When the reaction cyclo[C(C(C)(CH3))CCC(CH)CHCH]* + O* → cyclo[C(C(C)(CH3))CCC(C)CHCH]* + OH* on Ru(0001) is calculated with harmonic transition-state theory on r2SCAN+rVV10//rev-vdW-DF2 (remark: the same calculation in rev-vdW-DF2 missed its lab check on barriers), the log10(k_f/s⁻¹) at 200 °C, per site at unit coverages is -4.7, the log10(k_f/s⁻¹) at 300 °C, per site at unit coverages is -1.5, the log10(k_f/s⁻¹) at 400 °C, per site at unit coverages is 0.8 and the log10(k_rev/s⁻¹) at 300 °C, per site at unit coverages is 3.8.